- ZnMgSb2O7 [C2]: r2SCAN-L enthalpy of mixing ΔH_mix from the C2/m end members Mg2Sb2O7 and Zn2Sb2O7 2.975 meV per atom